DFT results

HSE06 gives La substituting for Hf at the (101) twin boundary in monoclinic HfO2 (charge -1, one solute atom per 0.82 nm²) (remark: not checked against measurements; no finite-size charge correction) a segregation energy at the most stable site, relative to a substitutional site in bulk HfO2 (negative = favorable segregation) of -0.78 eV.